Calculated properties

[HSE06] Al2CoY (No. 63), (001)-oriented surface, 10.5 Å slab: mean density of states in a window of roughly ±0.2 eV centred on E_F = 0.463 states/eV per atom